Simulation summary

Formula  Space group  Theory  High-frequency relative permittivity  Vibrational part of the static dielectric constant  Index of refraction  Birefringence magnitude  Reflectance in the transparent region below the gap  Electronic polarisability [Å³ per formula unit]
AuGaO2  R-3m, No. 166  r2SCAN  7.34  4.61  2.71  0.486  0.212  7.80
Li2CaGeO4  I-42m, No. 121  r2SCAN  3.12  6.38  1.77  0.012  0.077  8.55